Computed values

| formula | system | theory | remark | O–Ge ICOHP averaged over added O coordinated to 1 Ge and 1 H [eV] | mean ICOBI bond order per O–Ge bond for added O bonded to 1 Ge and 1 H | mean ICOHP of the O–H bonds of added O with 1 Ge and 1 H neighbors [eV] | ⟨ICOBI⟩_O–H bond order for added O with 1 Ge and 1 H neighbours |
|---|---|---|---|---|---|---|---|
| Ge(110)–H (one H per surface Ge) after uptake of 1.5 O per nm² | 1.36 nm² surface cell | r²SCAN+rVV10 | from a provisional projection | -6.92 | 0.80 | -9.30 | 0.79 |